| compound | symmetry | method | result |
|---|---|---|---|
| monoclinic Ca2(SO4)(OH)2 | C2/c, No. 15 | r2SCAN shifted to the HSE06 gap | direct absorption onset at α = 1 μm⁻¹ 7.30 eV; computed blueshift of the absorption onset from the bandgap 0.23 eV; direct absorption onset at α = 10 μm⁻¹ 8.55 eV; α_direct at λ = 589 nm 0.00 per μm; photovoltaic efficiency limit of a 0.5 μm film from direct optical transitions 0.0 % |
| cubic LaYMgAg | F-43m, No. 216 | DFT-r2SCAN | occupation n_4d per Ag atom 9.7; mean energy of the filled silver 4d states measured from the Fermi level -4.83 eV |